DFT results

We ran r²SCAN on a random alloy of NbNi0.25Cr0.75P in Pnma and found that its average magnitude of the local Nb spin moment (atomic spheres) is 0.10 Bohr magnetons, its average magnitude of the local Cr spin moment (atomic spheres) is 1.57 Bohr magnetons and its average magnitude of the local Ni spin moment (atomic spheres) is 0.09 Bohr magnetons. We ran r²SCAN+U on a disordered solid solution of Fe$_{0.25}$Ni$_{0.75}$MoO$_{4}$ in P2/c and found that its average magnitude of the local Ni spin moment (atomic spheres) is 1.69 Bohr magnetons and its average magnitude of the local Fe spin moment (atomic spheres) is 3.39 Bohr magnetons. We ran r²SCAN+U on a disordered solid solution of Ni$_{2}$Ge$_{0.75}$Fe$_{0.25}$O$_{4}$ in Fd$\bar{3}$m and found that its average magnitude of the local Ni spin moment (atomic spheres) is 1.61 Bohr magnetons, its average magnitude of the local Fe spin moment (atomic spheres) is 3.72 Bohr magnetons and its average magnitude of the local O spin moment (atomic spheres) is 0.10 Bohr magnetons. When a disordered solid solution of CaAl$_{1.5}$V$_{0.5}$O$_{4}$ in Pnma is calculated with r²SCAN+U, the average magnitude of the local V spin moment (atomic spheres) is 1.51 Bohr magnetons. When a disordered solid solution of LaPd$_{0.25}$Ti$_{0.75}$O$_{3}$ in Pnma is calculated with r²SCAN+U (remark: The cell didn't keep the structure that is given, since its atoms moved up to 1.2 Å from their sites, so its values are those of a distorted form), the average magnitude of the local Ti spin moment (atomic spheres) is 0.12 Bohr magnetons and the average magnitude of the local Pd spin moment (atomic spheres) is 0.26 Bohr magnetons. We ran r²SCAN+U on a disordered solid solution of MgCr$_{0.5}$Ti$_{1.5}$O$_{4}$ in P1 and found that its average magnitude of the local Ti spin moment (atomic spheres) is 0.66 Bohr magnetons and its average magnitude of the local Cr spin moment (atomic spheres) is 2.41 Bohr magnetons. When a disordered solid solution of LaGa$_{0.125}$Ti$_{0.875}$O$_{3}$ in Pnma is calculated with r²SCAN+U, the average magnitude of the local Ti spin moment (atomic spheres) is 0.65 Bohr magnetons. When a disordered solid solution of LuMn$_{0.75}$Ni$_{0.25}$O$_{3}$ in P2$_{1}$/c is calculated with r²SCAN+U, the average magnitude of the local Mn spin moment (atomic spheres) is 3.15 Bohr magnetons and the average magnitude of the local Ni spin moment (atomic spheres) is 1.65 Bohr magnetons. We ran r²SCAN on a random alloy of Cr0.75Zr0.25B2 in P6/mmm and found that its average magnitude of the local Cr spin moment (atomic spheres) is 2.07 Bohr magnetons. When a random alloy of SrGd0.25Y1.75O4 in Pnma is calculated with r²SCAN, the average magnitude of the local Gd spin moment (atomic spheres) is 6.83 Bohr magnetons. We ran r²SCAN on a disordered solid solution of Co$_{2}$Mn$_{0.5}$Ti$_{0.5}$Sn in Fm$\bar{3}$m and found that its average magnitude of the local Co spin moment (atomic spheres) is 1.12 Bohr magnetons, its average magnitude of the local Mn spin moment (atomic spheres) is 3.54 Bohr magnetons and its average magnitude of the local Ti spin moment (atomic spheres) is 0.36 Bohr magnetons. We ran r²SCAN on a random alloy of Ca0.5Y0.5Mn2Ge2 in I4/mmm and found that its average magnitude of the local Mn spin moment (atomic spheres) is 3.58 Bohr magnetons.